First-principles data

HSE06 gives an O vacancy defect (v_{O}) in rutile titanium dioxide (charge +1, spin 1/2, about Cs symmetry, nucleus: Ti with 6 O at 1.91 to 1.99 Å, 3.51 Å from the atom with the most spin) (remark: hardly checked against measurements for such a metal; the defect's images may have set the spin's place; much of the isotropic part may be the PAW potential's error; its structure isn't quite that of the measured centre; the orbital term is left out, and may be large) a ⁴⁷Ti principal hyperfine coupling constant (smallest in magnitude) of -2.58 MHz, a ⁴⁷Ti principal hyperfine coupling constant (intermediate in magnitude) of -2.93 MHz, a ⁴⁷Ti principal hyperfine coupling constant (largest in magnitude) of -4.21 MHz and a core-polarization contribution to the ⁴⁷Ti isotropic hyperfine coupling of 1.29 MHz.